formula; symmetry; system; theory; remark; result
OH-terminated amorphous Al₂O₃ (7.2 OH nm⁻²); -; "bis(cyclopentadienyl)dihydridomolybdenum adsorbed on a full inhibitor layer of (dimethylamino)trimethylsilane (bound by SiMe3(NMe2) + H* → SiC3H9* + C2H7N; 2.7 per nm²), less one molecule per cell,, 1.11 nm² cell"; transition-state theory on r2SCAN+rVV10; "not checked against measurements; one patch of a glass that a learned potential made; the slab has a lower form; with estimated vibrations"; "Arrhenius activation energy for molecular desorption (250 °C) 0.77 eV; base-10 logarithm of the Arrhenius A factor for non-dissociative desorption in s⁻¹ at 250 °C 17.0; decadic logarithm of the molecular desorption rate constant in s⁻¹ at 150 °C 7.8; decadic logarithm of the molecular desorption rate constant in s⁻¹ at 250 °C 9.6; decadic logarithm of the molecular desorption rate constant in s⁻¹ at 350 °C 10.8"
gas-phase dissociation Si(vinyl)3 → Si(vinyl)2 + C2H3; -; -; PBE0-D3(BJ)//ωB97X-D3(BJ); not checked against measurements; bond dissociation energy at 0 K 3.13 eV
two-atom system of uncharged Te and Pb in free space; -; lowest electronic state found, head-on collision, by centre-of-mass energy; scalar-relativistic Hartree-Fock; not checked against measurements; "distance of closest approach at 300 eV 1.054 Å; distance of closest approach at 1000 eV 0.789 Å; distance of closest approach at 3000 eV 0.577 Å"
α-cristobalite SiO₂(101) with a surface F concentration of 4.9 × 10¹⁴ atoms/cm²; -; "etch step (*O)2SiF2 + FNO(g) → (*O)SiF3 + *ONO (FNO breaking the Si-O back bond; once the site has reacted with 1 HF), 1.63 nm² cell"; transition-state theory on HSE06-D3(BJ)//r2SCAN+rVV10 with a ωB97M-V cluster correction; "r2SCAN+rVV10 missed its lab check on barriers; a lower path may exist"; "base-10 logarithm of the reaction rate in s⁻¹ per unoccupied site, starting from the gaseous reactant at 1 Torr and 25 °C -9.5; base-10 logarithm of the reaction rate in s⁻¹ per unoccupied site, starting from the gaseous reactant at 1 Torr and 250 °C -5.2; base-10 logarithm of the reaction rate in s⁻¹ per unoccupied site, starting from the gaseous reactant at 1 Torr and 600 °C -2.7; log10 of the forward rate constant (s⁻¹) at 25 °C, starting from the adsorbed reactant -1.2"
an isolated pair of neutral Ne and Lu atoms; -; lowest electronic state found, head-on collision, by centre-of-mass energy; scalar-relativistic MP2; "not checked against measurements; less sure, as one determinant describes the pair poorly"; distance of closest approach at 100 eV 0.932 Å
the reaction Mo(cyclo[CCHCHCHCHCH])* → Mo* + cyclo[CCHCHCHCHCH]* on Mo(111); -; -; RPBE//rev-vdW-DF2; this method puts whole depositions too far uphill; ΔE_rxn (species adsorbed separately) 0.77 eV
ZnInGaO4; R3m; La on Ga's site, ordered model, neutral, 1e20 defects/cm³, averaged over directions; r2SCAN + T-matrix and Boltzmann transport; "this method missed its lab check; the real, disordered material conducts heat much less well"; "κ_L (300 K, defect mass perturbation only) 23.2 W/(m K); lattice thermal conductivity κ_L at 300 K including only the force-constant perturbation of the defect 19.8 W/(m K)"
Ni_5 cluster on the clean m-HfO₂(1̄11) surface; -; lowest form found, unreacted with the surface; r2SCAN+rVV10; "this method missed its lab check; rests on an intact structure that is metastable against reacting with the surface; the program warned about an electronic state"; "energy gain per atom on clustering of isolated adatoms (positive if clustering is favourable) 1.14 eV; detachment energy of one atom to an isolated adatom 1.66 eV"
otherwise H-terminated Si(001)-(2×1); -; reaction CH3* + H* → CH4(g) (recombinative desorption) at neighbouring atoms of two dimers in one row (Si-CH3 and Si-H), 2.36 nm² cell; RPBE//r2SCAN+rVV10; "not checked against measurements; a state with two lone dangling bonds may have a lower, spin-polarized form"; "energy change of reaction, final state = separated products 1.70 eV; E_rxn, adsorbed final state, no desorption 1.77 eV; ΔE_des of the gaseous product -0.07 eV"
bare Ru(0001); -; "reaction RuO4 → RuO3* + O* at a full inhibitor layer of N,N-dimethylaniline (bound by PhNMe2 → C8H10N* + ½ H2; 1.9 per nm²), 1.57 nm² cell, gas at 10 Pa"; transition-state theory on rev-vdW-DF2//r2SCAN+rVV10; "not checked against measurements; from a constrained structure, not a true saddle; other bonds change too; the inhibitors move aside, over an unknown barrier; with estimated vibrations"; lg of the reactive collision probability at the surface at 250 °C 0.0
the reaction SiF3I* → SiF3* + I* on Ni-terminated δ-Ni2Si(100) (axes b < a < c); -; -; optB88-vdW//rev-vdW-DF2; "the same calculation in rev-vdW-DF2 missed its lab check; DFT didn't follow the whole path"; "activation energy from the adsorbed reactant 0.33 eV; E_TS − E(gas-phase reactant) -0.52 eV"
gaseous AsH2Br; -; name: bromoarsine; r2SCAN-D4//ωB97X-D3(BJ); not checked against measurements; "IP_ad 9.55 eV; EA_ad 1.21 eV; vertical detachment energy (VDE) of the anion 2.36 eV"
HfO₂:Al,Sc (P21/c monoclinic), Al on 6.25% and Sc on 6.25% of cation sites, compensating vacancies on 3.12% of O sites; -; stress-free, one quasi-random Hf28Al2Sc2O62 cell; DFT (PBEsol); -; "mean static dielectric constant at fixed strain 18.3; minimum principal value of the static relative permittivity tensor at fixed strain 15.6; middle principal static relative permittivity at fixed strain 18.9; largest eigenvalue of the static dielectric tensor at fixed strain 20.5"
Ce-doped monoclinic Hf₀.₅Zr₀.₅O₂ (P21/c) with 12.5% of cation sites substituted; -; stress-free, one quasi-random Hf14Zr14Ce4O64 cell; DFT (PBEsol); not checked against measurements; direction-averaged optical permittivity 5.41
bare RuAl(110) surface; -; Pt atom (bonded to 3 C, and to 2 Al and 2 Ru of the surface) of intact adsorbed Pt(MeCp)Me3, coverage 1.00 per nm²; r2SCAN+rVV10; "partly dissociated, with a bond stretched by over 18%; at best metastable, as a reacted form is lower"; vertical position with respect to the top non-H surface atom prior to adsorption 2.0 Å
gas-phase reaction tmeda → 2 CH3N(CH2)CH3; -; tmeda: tetramethylethylenediamine; RPBE//PBE0-D3(BJ); not checked against measurements; reaction enthalpy Δ_rH at T = 298 K 223.6 kJ mol⁻¹
single Cu adatom on Mg-substituted Ta(110) (Mg in 1/4 of the top layer); -; -; transition-state theory on PBEsol with r2SCAN+rVV10's prefactor; "not checked against measurements; the added element's arrangement is assumed"; "site-to-site jump frequency per path along the easiest direction at 25 °C 0.075 s⁻¹; site-to-site jump frequency per path along the easiest direction at 100 °C 40 s⁻¹; site-to-site jump frequency per path along the easiest direction at 250 °C 51000 s⁻¹; site-to-site jump frequency per path along the easiest direction at 400 °C 2.7e+06 s⁻¹"
free-standing β-Ga₂O₃ (010) slab (C2/m phase) with 10 cation layers; -; indexed on a 12.2 × 3.0 × 5.8 Å cell, with 3 × (O replaced by NH) on each face per 69 Å² cell; r2SCAN+rVV10; not checked against measurements; "average bond length d_avg between surface NH and its 3 coordinating cations 2.03 Å; mean Bader charge of surface μ_3-NH -1.01 e; average bond length d_avg between surface NH₂ and its 2 coordinating cations 2.02 Å; mean Bader charge of surface μ_2-NH₂ -0.45 e; mean cation–O bond length for 2-coordinate O at the surface 1.83 Å; mean Bader charge q_B of μ_2-O at the surface -1.27 e"
bare tungsten(110); -; "reaction [S]* + SiH3(NiPr2) → NiPr2* + [S]SiH3 (SiH3(NiPr2) = (diisopropylamino)silane) at a full inhibitor layer of butanethiol (bound by BuSH → C4H9* + S* + ½ H2; 2.7 per nm²), 1.48 nm² cell"; optB88-vdW//r2SCAN+rVV10; "not checked against measurements; from a constrained structure, not a true saddle"; "transition-state level, with the zero of energy at the separated reactants 2.71 eV; activation barrier relative to the adsorbed state 4.15 eV"
Al₃Sc (scandium trialuminide); No. 221; freestanding 0.71 nm (111) film, 3 atomic layers, with 3.5 H atoms/nm² adsorbed in an ordered layer on the top face; DFT (r2SCAN); -; "geometry-optimised interlayer separation (layers 1 and 2 from the top) 2.414 Å; geometry-optimised interlayer separation (layers 2 and 3 from the top) 2.432 Å"
Ru substituting for Si at the (011) twin boundary in C54 TiSi2; -; most stable site, one solute atom per 1.13 nm², with a the shortest axis and c the longest; DFT (r2SCAN); -; "shortest Ru-Si distance from the solute 2.38 Å; shortest Ru-Ti distance from the solute 2.53 Å; atoms-in-molecules (AIM) charge of the Ru solute atom -1.01 e; V_Vor(Ru solute) 13.9 Å3"
β-silicon nitride; -; substitutional Al on the Si site adjacent to substitutional C on the Si site (Al_{Si}–C_{Si}), charge -1; DFT (r2SCAN); -; "atoms-in-molecules (AIM) charge of one nitrogen atom 0.8 Å from the defect's center -1.82 e; atoms-in-molecules (AIM) charge of one nitrogen atom 1.8 Å from the defect's center -1.85 e; average Bader charge of 2 N atoms 2.5 Å from the defect center -2.32 e; atoms-in-molecules (AIM) charge of one silicon atom 2.5 Å from the defect's center 3.07 e; average Bader charge of 2 N atoms 2.6 Å from the defect center -1.84 e; atoms-in-molecules (AIM) charge of one nitrogen atom 3.1 Å from the defect's center -2.31 e"
gas-phase reaction Al(OtBu)3 + NH3 → Al(NH2)(OtBu)2 + tBuOH; -; -; transition-state theory on ωB97M-V//PBE0-D3(BJ); "not checked against measurements; the saddle lies below the separated products; the reactants first form a complex; the barrier from the reactants' complex may be much higher"; "log10 of the reaction frequency per molecule (s⁻¹) in 100 Pa of co-reactant at 200 °C 3.9; log10 of the reaction frequency per molecule (s⁻¹) in 100 Pa of co-reactant at 300 °C 4.9; log10 of the reaction frequency per molecule (s⁻¹) in 100 Pa of co-reactant at 400 °C 4.9"
the aqueous cleavage of the Si-O bond of Si(CH2NH2)(OH)2-OSiH3 (a cluster model of a low-k film or a silane's monolayer) by water; -; 3 further explicit waters, in pure water, associative path; LC-ωPBE-D3(BJ)/SMD//B3LYP-D4; this method missed its lab check; "G(reactant complex) − G(separated reactants) at 25 °C -22.0 kJ mol⁻¹; Gibbs free energy difference ΔG at 25 °C of transition state 1 (Si-O formation accompanied by H transfer) with respect to the sum of the isolated reactants 31.6 kJ mol⁻¹; ΔG(INT) vs. separated reactants (adduct, 25 °C) -5.7 kJ mol⁻¹; relative free energy of TS2 at 25 °C (Si-O cleavage, separated reactants taken as zero) 21.2 kJ mol⁻¹; G(product complex) − G(separated reactants) at 25 °C -16.1 kJ mol⁻¹"
second transition state in the aqueous cleavage of the Si-O bond of Si(OH)F2-OSiH3 (a cluster model of SiO2) by water (helped by F⁻); -; "3 further explicit waters, etchant at 1 mol/L, associative path; at this point: Si-O breaks and H transfer"; B3LYP-D4/C-PCM; -; "Si-O bond distance (bond to the leaving group) 2.208 Å; magnitude of the imaginary wavenumber 147 cm⁻¹"
SiH₂(OH)-Si(SiH₃)(GeH₃)₂ + HF reaction in water (Si-Si cleavage, SiGe cluster model); -; 3 further explicit waters, etchant at 1 mol/L, an alternative to the lowest path found, associative path; PBE0-D3(BJ)/SMD//B3LYP-D4; this method missed its lab check; free energy of activation ΔG_act (25 °C, max. rise from reactants or any prior minimum) 68.8 kJ mol⁻¹
the aqueous oxidation of the Si-H bond of Si(OH)2F-H by H2O2; -; 3 further explicit waters, etchant at 1 mol/L, an alternative to the lowest path found, multistep oxidation; ωB97M-V/SMD//B3LYP-D4; this method missed its lab check; free energy of activation ΔG_act (25 °C, max. rise from reactants or any prior minimum) 106.2 kJ mol⁻¹
amorphous 5:1:6 indium-gallium-zinc oxide; -; "Zn atom (with a share of the trapped electrons; neighbours O at 1.99, 2.00 and 2.01 Å; nearest metal Ga at 2.54 Å; 1.72 Å from the defect) at an O vacancy (charge 0; the missing O was bonded to 1 In, 1 Ga and 1 Zn; nearest metals Ga at 1.5 Å, Zn at 1.7 Å, In at 2.4 Å, Zn at 3.2 Å and In at 3.7 Å)"; DFT (r2SCAN); a learned potential made the glass; n_s(defect) − n_s(no defect) within the same atom's sphere 0.04
Re substituting for Zr in free-standing monolayer 1T-ZrS₂; -; -; rev-vdW-DF2; not checked against measurements; formation energy when neutral (from hcp Re and hcp Zr) 4.83 eV
*Al(CH₃O)Cl₂ → *Al(CH₃O)Cl + *Cl on Al₃Ta(110) (Al-terminated); -; -; rev-vdW-DF2; "this method missed its lab check; the top lies below the separated reactants or products"; "activation energy from the adsorbed reactant 0.57 eV; E_TS − E(gas-phase reactant) -2.26 eV"
reaction Rh(acac)2* → Rh(CH3C(O)CC(CH3)O)(acac)* + H* on Al/Rh-terminated RhAl(110); -; acac: acetylacetonate; harmonic transition-state theory on rev-vdW-DF2; "this method missed its lab check on barriers; the barrier may be far too high, as the path may not begin at the reactant's lowest pose"; "log₁₀ of the forward rate constant k_f (s⁻¹) at 200 °C 5.8; log₁₀ of the forward rate constant k_f (s⁻¹) at 300 °C 7.4; log₁₀ of the forward rate constant k_f (s⁻¹) at 400 °C 8.5; base-10 logarithm of the per-site reverse rate constant in s⁻¹ at 300 °C and unit coverages 2.3"
Cu₂TiAl; No. 225; r2SCAN structure; PBEsol + Boltzmann transport with a constant mean free path; the same calculation in r2SCAN missed its lab check; ordinary R_H at 295 K (low-field limit, negative if electron-like) -1.93 ×10⁻¹⁰ m³/C